Calculated properties

compound & symmetry & system & functional & result \\
\hline
LaZnGe & P63/mmc & - & SevenNet-l3i5 (machine-learned potential) & VRH shear modulus G 28.80 GPa; polycrystalline Young's modulus (Hill) 75.75 GPa; elastic tensor component C$_{11}$ 122.1 GPa; elastic tensor component C$_{12}$ 51.56 GPa; elastic tensor component C$_{13}$ 50.46 GPa; elastic tensor component C$_{33}$ 79.62 GPa \\
LaZn2GaAl & Imm2 & +1% biaxial strain in the (001) plane & r2SCAN & lattice parameter along the a axis 4.286 angstrom; b lattice parameter 4.303 angstrom; c-axis length 10.73 angstrom; crystal density 6.148 g/cm³; nearest-neighbor distance averaged over all atoms 2.670 angstrom; minimum distance from Al to its nearest neighbors 2.559 angstrom \\
monoclinic Mn-Fe-Co-Ni compound Mn$_{6}$Fe$_{3}$Co$_{2}$Ni & Cm, monoclinic & +0.5% biaxial strain in the (001) plane & HSEsol & average DOS within approximately ±0.4 eV of the Fermi level 0.825 states/eV per atom \\
Al4NP2Sb & Ima2 & - & r2SCAN & average DOS within approximately ±0.4 eV of the Fermi level 0.188 states/eV per atom; energy per atom referenced to the Pm-ordered phase with 46% unlike pairs 6.962 meV/atom \\
Li3VTe4 & P-43m & - & B1WC & theoretical electronic band gap 1.92 eV \\
orthorhombic titanium tantalum nickel silicide (TiTa$_{2}$NiSi$_{4}$) & Pmm2, orthorhombic & at 1.5 GPa & HSE06 & average DOS within approximately ±0.2 eV of the Fermi level 0.450 states/eV per atom \\
trigonal Co$_{2}$AsO$_{6}$ & P-31m, trigonal & - & PBEsol & ΔE$_{f}$ -1.07 eV/atom \\
GaB3N2P2 & - & sheet & HSE06 & theoretical electronic band gap 2.58 eV \\